DFT results

formula	space group	functional	remark	result
ordered RuSe0.5S1.5	P21	r²SCAN + spin-orbit coupling	The undoped crystal's own electrons and holes change the coefficient by 10 μV/K or more up to 10¹⁸ per cm³ at 600 K and up to 10²⁰ at 900 K, and the second set's often at heavier doping and lower temperature too. Those values, of which some even have their sign reversed, hang on the gap, and on giving electrons and holes the same relaxation time. r2SCAN usually makes a gap too narrow. HSE06 gives these bands a gap of 1.45 eV	intrinsic σ/τ at 600 K 0.015 ×10¹⁸ per Ω m s; intrinsic σ/τ at 900 K 0.26 ×10¹⁸ per Ω m s
IrAsSe	Pca21	r²SCAN + spin-orbit coupling	-	intrinsic σ/τ at 900 K 0.0017 ×10¹⁸ per Ω m s
ZrCu2TeSeS	C2/m	r²SCAN + spin-orbit coupling	The undoped crystal's own electrons and holes change the coefficient by 10 μV/K or more up to 10¹⁹ per cm³ at 600 K and up to 10¹⁹ at 900 K, and the second set's often at heavier doping and lower temperature too. Those values hang on the gap, and on giving electrons and holes the same relaxation time. r2SCAN usually makes a gap too narrow. HSE06 gives these bands a gap of 0.70 eV	lowest principal conductivity over scattering time at room temperature without doping 0.0022 ×10¹⁸ per Ω m s; lowest principal conductivity over scattering time at 600 K without doping 0.088 ×10¹⁸ per Ω m s; lowest principal conductivity over scattering time at 900 K without doping 0.35 ×10¹⁸ per Ω m s
ScY2N3	P-3m1	HSE06 + spin-orbit coupling	-	intrinsic a-axis conductivity normalised by the relaxation time τ at 600 K 0.00056 ×10¹⁸ per Ω m s; intrinsic a-axis conductivity normalised by the relaxation time τ at 900 K 0.026 ×10¹⁸ per Ω m s; σcc/τ at zero doping and T = 600 K 0.00057 ×10¹⁸ per Ω m s; σcc/τ at zero doping and T = 900 K 0.027 ×10¹⁸ per Ω m s
CuLaTeS	P21/c	HSE06 + spin-orbit coupling	-	intrinsic σ/τ at 600 K 0.00067 ×10¹⁸ per Ω m s; intrinsic σ/τ at 900 K 0.021 ×10¹⁸ per Ω m s
Ag2BO2F	Cmcm	r²SCAN + spin-orbit coupling	-	intrinsic σ/τ at 900 K 0.00078 ×10¹⁸ per Ω m s
In2Te5	I4/m	r²SCAN + spin-orbit coupling	The undoped crystal's own electrons and holes change the coefficient by 10 μV/K or more up to 10¹⁸ per cm³ at 900 K, and the second set's often at heavier doping and lower temperature too. Those values hang on the gap, and on giving electrons and holes the same relaxation time. r2SCAN usually makes a gap too narrow. HSE06 gives these bands a gap of 1.45 eV	intrinsic σ/τ at 600 K 0.00021 ×10¹⁸ per Ω m s; intrinsic σ/τ at 900 K 0.017 ×10¹⁸ per Ω m s
Al2Sr3Ge4	C2/m	HSE06 + spin-orbit coupling	-	intrinsic σ/τ at room temperature 3.1 ×10¹⁸ per Ω m s; intrinsic σ/τ at 600 K 5.2 ×10¹⁸ per Ω m s; intrinsic σ/τ at 900 K 8.1 ×10¹⁸ per Ω m s